| formula | space group | case | method | remark | result |
|---|---|---|---|---|---|
| VMnSn2Sb2 | F222 | - | r2SCAN+rVV10 | - | net moment 0.40 μB/atom |
| manganese platinum boride Mn2PtB2 | Cmmm | spin polarization neglected | r²SCAN | - | volume 9.4 Å³/atom |
| lead cadmium hafnium oxide PbCd2HfO6 | R3 | - | r²SCAN | - | calculated least direct gap 1.65 eV |
| copper hafnium iodide Cu2HfI6 | P21/c | (101) surface plane | r2SCAN+rVV10 | perhaps lowered by a distortion | surface energy 0.22 J/m2 |